DFT results

* orthorhombic Sr₂YIn₃ [Cmmm, orthorhombic]: DFT (r2SCAN) width of hyperbolic range 0.00 eV, mean interband ε2 from 800 to 2500 nm 25
* monoclinic BaZn₁₁Al [C2/m, monoclinic]: DFT (r2SCAN) width of hyperbolic range 0.00 eV, mean interband ε2 from 800 to 2500 nm 67